Calculated properties

Compound; Symmetry; System; Method; Result
Dy30O43(SO2); P-1; no spin; r2SCAN; E_form -3.8 eV/atom
trigonal CGaHfNb; P-3m1; -; r2SCAN; "shear modulus 115 GPa; Young's modulus E 280 GPa"